Simulation summary

surface reaction Mo(NH2)Br2(ads) + H(ads) → Mo(NH2)Br(ads) + HBr(ads) on Mo/N-terminated β-Mo2N(001)
functional: harmonic transition-state theory on optB88-vdW//rev-vdW-DF2
remark: the same calculation in rev-vdW-DF2 missed its lab check on barriers; close to its periodic image, so may depend on the cell's size; no saddle, and the path may rise further
lg(k_f/s⁻¹) at 200 °C, site-normalised, unit coverages: -10.6
lg(k_f/s⁻¹) at 300 °C, site-normalised, unit coverages: -6.4
lg(k_f/s⁻¹) at 400 °C, site-normalised, unit coverages: -3.4

B1 MgO with 1 substitutional Be on the Mg sublattice per 16-formula-unit supercell, (111) film at -1% biaxial strain, space group Cm
functional: DFT-PBEsol
remark: not checked against measurements
strain energy referenced to the fully relaxed, stress-free cell: 2.8 meV per formula unit
⟨σ_∥⟩ (tension positive): -3.0 GPa

Al(CH2CHCH2)(N(CH3)2)2/CoAl(110) (Al/Co-terminated)
functional: detailed balance with unit sticking on optB88-vdW//rev-vdW-DF2
remark: the same calculation in rev-vdW-DF2 missed its lab check on binding energies; the program warned about an electronic state
base-10 logarithm of the desorption rate constant in s⁻¹ at 200 °C: -13.0
base-10 logarithm of the desorption rate constant in s⁻¹ at 300 °C: -6.8
base-10 logarithm of the desorption rate constant in s⁻¹ at 400 °C: -2.5

gas-phase reaction [InH2Cl]2 → 2 InH2Cl
functional: ωB97M-V//PBE0-D3(BJ)
remark: not checked against measurements
enthalpy of dissociation at 298 K: 131.2 kJ/mol
Gibbs free energy change of the reaction at 298 K and 1 bar: 82 kJ/mol
Gibbs free energy change of the reaction at 500 K and 1 bar: 48 kJ/mol
Gibbs free energy change of the reaction at 700 K and 1 bar: 15 kJ/mol

wurtzite Al0.75Sc0.25N(0001) capacitor with B-terminated ZrB2(0001) electrodes under short-circuit boundary conditions, 8 cation planes thick, ordered alloy with zigzag chains of the rarer cation, AlB2-type ZrB2 strained to fit the film, abrupt single-domain model, planes counted from the interface that the polarization points away from
functional: r²SCAN+rVV10
remark: not checked against measurements
average cation charge from Bader analysis in cation layer 7: 2.26 e
average cation charge from Bader analysis in cation layer 8: 2.22 e

zinc-blende SiGe (F-43m), vacancy of Si, an ordered alloy, net spin 2 μB at charge -2 and 1 μB at charge -3
functional: hybrid DFT (HSE06)
remark: the spin is unsure
(2-/3-) thermodynamic transition level above the valence band edge: 1.06 eV
(2-/3-) thermodynamic transition level below the conduction band edge: 0.03 eV

hydrogenated amorphous silicon nitride (SiN:H) with 20% H (modelled as Si44N62H26), reaction Si-H + HF → Si-F + H2 of one molecule with one Si-H bond, at one 1.49 Å bond picked for a low product, with the attacked Si bonded to 1 H and 3 N, and the leaving H to 1 Si
functional: transition-state theory on r²SCAN+rVV10
remark: not checked against measurements; the glass is a bond-switching model; may be several orders of magnitude too high; no tunnelling or back reaction
log₁₀ of the elementary-step rate constant in s⁻¹ once the molecule has reached the bond, at 25 °C: -2.6
log10 of the number of reactions per bond per second at 25 °C when equilibrated with the gas at 1 bar: -8.1

calcium monosilicide (Cmcm), Si self-interstitial (Si_i)
functional: RPBE + transition-state theory with r²SCAN vibrations
remark: the same calculation in r2SCAN missed its lab check on diffusion in compounds; a lower path may exist
log10(D_defect,b / cm² s⁻¹) at 300 °C: -6.9

gas-phase reaction TaCl2(NMe2)3 → TaCl2(NMe2)2 + NMe2
functional: r²SCAN-D4//PBE0-D3(BJ)
remark: not checked against measurements
bond dissociation energy at 298 K (as an enthalpy): 268.4 kJ/mol

Langmuir–Hinshelwood step SiI* + H* → HI* + Si* on Si-terminated NiSi2(111)
functional: optB88-vdW//rev-vdW-DF2
remark: the same calculation in rev-vdW-DF2 missed its lab check; the top lies below the separated reactants or products
activation barrier with respect to the separately adsorbed reactants: 0.95 eV

a free-standing (101) film of 7 cation layers cut from polar orthorhombic (Pca21) ZrO2, polar axis c, bare
functional: r²SCAN+rVV10
remark: not checked against measurements; it may have no barrier to the lower form; only metastable
mid-film polar off-centering as a proportion of bulk, measured along the bulk off-centering direction: 83 %
magnitude of the in-plane cation off-centering relative to the anions at the slab center: 0.274 Å
polar shift of the cation sublattice against the anion sublattice at the slab center, toward the positive face: 0.076 Å

bare W(110), C atom (in C6H18N3Ti; bonded to 3 H and N; one of 6 alike) of the adsorbed product of the step Ti(NMe2)4 → Ti(NMe2)3* + NMe2*, coverage 0.88 per nm²
functional: r²SCAN+rVV10
remark: the product may have lower forms
shortest C–H bond: 1.09 Å
largest bonded C–H distance: 1.10 Å
r(C-N): 1.48 Å
height above the topmost non-hydrogen atom of the adsorbate-free surface: 3.1 Å